First-principles data

orthorhombic platinum tetrafluoride (PtF4) in Fdd2, no. 43, Mn substitutional on Pt (Mn_Pt), under the most favorable growth conditions for the defect
functional: r2SCAN with HSE06 band edges
formation energy with Fermi level in mid gap: 0.03 eV